In-Zn-O in the amorphous phase (In:Zn at. ratio 5:1), Zn atom (with a share of the trapped electrons; neighbours O at 1.94, 1.97 and 2.01 Å; nearest metal In at 2.88 Å; 4.53 Å from the defect) at interstitial H (charge -1; as a hydroxyl; nearest metals Zn at 2.5 Å, In at 2.7 Å, In at 2.9 Å, In at 2.9 Å and In at 3.1 Å) / r2SCAN ΔSCF (remark: not checked against measurements; a learned potential made the glass; it may ionize in a larger cell; metals trap two of the electrons, and in HSE06 such forms are almost never as stable as charge +1; includes a lasting rearrangement of the glass; without the cell's charged background, about 0.2 eV higher per unit of positive charge) / Zn 2p core-level binding energy shift relative to the Zn average in the defect-free film: -0.17 eV
bare monoclinic ZrO2(-111), surface Zr atom (bonded to 7 O, and to F of the adsorbate; 1.4 Å below the adsorbate-free surface's top heavy atom) beside reacted CF2 (split into CF (on O and Zr) and F (on Zr)), coverage 0.75 per nm² / PBEsol ΔSCF on r2SCAN+rVV10 geometries (remark: its lab check passed, but had no case like this; other products may be lower; less sure for a transition metal in a compound) / ΔEB(Zr 3d5/2) relative to the substrate line: -0.20 eV
a-InGaZnO (In:Ga:Zn = 3:2:1), O atom (neighbours Ga at 1.88 Å (which has 4 O), Ga at 2.01 Å (5 O), In at 2.13 Å (5 O), In at 2.45 Å (5 O); 3.39 Å from the defect) at an O vacancy (charge 0; the missing O was bonded to 1 In, 1 Ga and 2 Zn; nearest metals In at 1.7 Å, Zn at 1.9 Å, Zn at 2.2 Å, Ga at 2.6 Å and In at 3.6 Å), broadened by 1 eV, energy scale aligned to the experimental peak of ZnO / LAK with a full core hole on r2SCAN geometries (remark: not checked against measurements; a learned potential made the glass; includes a lasting rearrangement of the glass) / absolute height of the 1st of 3 peaks in the oxygen K-edge absorption spectrum: 1.21 Mb / cross section at the 2nd of 3 maxima in the O K-edge NEXAFS: 0.92 Mb / O K-edge XAS peak height (absolute cross section, 3rd of 3 peaks): 0.36 Mb
reaction Co(iPr-amd)2* → Co(CH3CH(CH2)NC(CH3)NCH(CH3)CH3)(iPr-amd)* + H* on Co/Si-terminated CoSi(100) precovered with 3.8 I per nm², 1.56 nm² cell, iPr-amd: N,N'-diisopropylacetamidinate / harmonic transition-state theory on RPBE//rev-vdW-DF2 (remark: the barrier may be too high, as the path starts above the reactants' lowest state; the search may have missed a lower arrangement of the layer; any barrier to entering the layer is left out; may be too fast, as any rise to the separated fragments isn't counted; may be bound too weakly, as this method favours another spin) / log10 of the reactive uptake coefficient at 300 °C, excluding site blocking by the layer: -26.0
gas-phase ion-pair formation e⁻ + W(NtBu)2(NMe2) → W(NtBu)2⁻ + NMe2⁺ (rearranged) + e⁻ / ωB97M-V//ωB97X-D3(BJ) (remark: not checked against measurements) / Eth (thermochemical, 0 K): 8.36 eV
gaseous CHBr3, name: tribromomethane / binary-encounter-Bethe (BEB) theory on G0W0 levels//ωB97X-D3(BJ) (remark: not checked against measurements) / peak position of the electron-impact ionization cross section: 62 eV
anatase TiO2 with 1 La for Ti and 1 Cl for O in 16 formula units, lowest arrangement found, stress-free, space group P1, the ideal anatase cell's axes a ≤ b / LDA (remark: not checked against measurements) / cell length a: 3.752 angstrom / lattice parameter b: 3.756 angstrom / c-axis lattice constant: 10.078 angstrom / Vf.u.: 35.49 Å^3 / largest deviation of α, β or γ from 90°: 1.7 °
wurtzite AlN [P63mc], Hf on Al's site next to Sc on Al's site, charge 0, spin 1/2, about C1 symmetry, nucleus: Sc with 4 N at 2.05 to 2.11 Å, part of the defect and with the most spin / HSE06 (remark: not checked against measurements) / nuclear quadrupole coupling constant of ⁴⁵Sc: 16.6 MHz / EFG asymmetry (Vxx − Vyy)/Vzz: 0.86
Rh_6/m-WO3(001) (clean surface), lowest-lying isomer found, unreacted with the support / rev-vdW-DF2 (remark: the same calculation in r2SCAN+rVV10 missed its lab check; may include a change of the surface itself; the program warned about an electronic state) / E_(N−1) + E1 − EN (adsorbed clusters and isolated adatom): 1.06 eV
H diffusing inward at the Si-terminated C49-TiSi2(021) surface, axes a < c < b, the most weakly bound atom of an adsorbed layer of 9.8 H atoms/nm² (8 per cell), with the others left on the surface, from its most stable site up to 2.37 Å deep to that 2.37 to 4.73 Å deep / rev-vdW-DF2 (remark: not checked against measurements; the real surface would probably be partly covered by its own adatoms; metastable, as a structure with another adatom moved lies lower; a lower minimum on the outer side makes the barrier from there higher; the saddle leads to a state with another adatom moved; not the effective barrier, as the route passes a lower minimum that would trap the atom) / energy of the saddle point relative to the starting site, without zero-point energy: 0.18 eV
4H-carborundum, complex formed by a magnesium atom occupying a silicon lattice site and antisite silicon on the carbon sublattice (MgSi–SiC), h site of Si, k site of C, net magnetization 2 μB in the +2 charge state and 1 μB in the +1 charge state, +2 charge state in a metastable structure / r²SCAN (remark: it has rearranged away from the named sites; one charge is never the lowest (negative U); this method missed its lab check) / transition level ε(+2/+1) measured from the VBM: 0.38 eV / transition level ε(+2/+1) measured down from the CBM: 2.22 eV
reactant complex of the gas-phase protolysis Ir(cod)Cp + HCl → Ir(cod)Cl + CpH, singlet; cod: 1,5-cyclooctadiene / r2SCAN-D4//ωB97X-D3(BJ) (remark: not checked against measurements) / ΔH(298 K) relative to separated reactants: -33.1 kJ mol⁻¹
H2O2 on the pristine bixbyite In2O3 (111) surface, coverage 0.56 per nm², reacted: split into O2H (on In) and H (on O), 1 O-H bond opened / r2SCAN+rVV10 (remark: other products may be lower) / reactive adsorption energy E_ads vs. gas-phase adsorbate (more negative = stronger binding): -2.24 eV
interstitially incorporated O2 molecule in amorphous indium-zinc oxide (In:Zn molar ratio of 1:1), at a site beside a void where it rests at charge 0 as a triplet O2 molecule, with O bonded to Zn at 2.30 Å, In at 2.46 Å, and O bonded to Zn at 2.47 Å / DD-PBE0 (remark: a learned potential made the glass; not checked against measurements, and a related check on crystals missed; one site in one model; includes a lasting rearrangement of the glass) / transition level ε(-1/-2) measured down from the CBM: 1.13 eV
gas-phase dissociative ionization e⁻ + GaMe(NHtBu) → Ga(NHtBu) + CH3⁺ + 2 e⁻ / CCSD(T)//ωB97X-D3(BJ) (remark: not checked against measurements) / Eth (thermochemical, 0 K): 10.90 eV
In-Ga-O in the amorphous phase (In:Ga at. ratio 1:1), O atom (bonded to 1 In and 2 Ga; 3.86 Å from the defect) at an O vacancy with one H 4.3 Å away (charge -1; as H on metal; the missing O was bonded to 1 In and 2 Ga; the metals nearest to the vacant site are Ga at 1.6 Å, Ga at 1.7 Å, In at 1.8 Å, Ga at 2.7 Å and Ga at 4.2 Å) / HSE06 on r2SCAN geometries (remark: such values missed their lab check; a learned potential made the glass; metals trap two of the electrons, and in HSE06 such forms are almost never as stable as charge +1) / ¹⁷O C_Q: 4.08 MHz